Computed values

hexagonal AlN [P6_3mc], N-site P at the (11-20) prism-plane stacking fault, 1/2[1-101] shift, net charge 0 in units of the elementary charge by HSE06 on r2SCAN geometries (remark: not checked against measurements) -> segregation energy (on the site nearest the fault plane, negative if bound) -0.537 eV
cubic ZnTe [F-43m], I_Te at the ISF on the (111) plane, q = +1 by HSE06 on r2SCAN geometries (remark: not checked against measurements) -> segregation energy (on the site nearest the fault plane, negative if bound, from the side of the polar fault on which the guest's energy is lower) -0.010 eV
hexagonal ZnO [P6_3mc], (0001) intrinsic stacking fault of type I1 with an Cu interstitial, q = +1 by HSE06 on r2SCAN geometries (remark: not checked against measurements) -> segregation energy (on the lowest site in the fault, negative if bound, from the side of the polar fault on which the guest's energy is lower) -0.229 eV
cubic Ag [Fm-3m], rhodium on a silver site at a coherent twin boundary (CTB) on (111) by PBEsol on r2SCAN geometries (remark: not checked against measurements) -> segregation energy (on the site nearest the fault plane, negative if bound) 0.040 eV, segregation energy (on the lowest site near the fault, negative if bound) 0.021 eV
cubic Ge [Fd-3m], P_Ge at the ISF on the (111) plane, 0 charge state, its own carrier present, heavy-doping regime by r2SCAN (VASP) (remark: not checked against measurements) -> segregation energy (on the site nearest the fault plane, negative if bound) -0.041 eV
hexagonal InN [P6_3mc], substitutional P solute on the N site at the (0001) deformation fault (I2), q = 0 by DFT (r2SCAN) (remark: not checked against measurements) -> segregation energy (on the site nearest the fault plane, negative if bound) -0.124 eV, change in the fault energy per 1% of sites (estimated for a dilute random solution) -1.7 mJ/m²
cubic Ir [Fm-3m], calcium on an iridium site at a coherent twin boundary (CTB) on (111) by PBEsol on r2SCAN geometries (remark: not checked against measurements; the reference site may not be converged) -> segregation energy (on the site nearest the fault plane, negative if bound) -0.154 eV, segregation energy (on the lowest site near the fault, negative if bound) -0.145 eV
cubic Cu [Fm-3m], F interstitial at the (111) coherent twin boundary by RPBE on r2SCAN geometries (remark: not checked against measurements) -> segregation energy (on the lowest site in the fault, negative if bound) -0.096 eV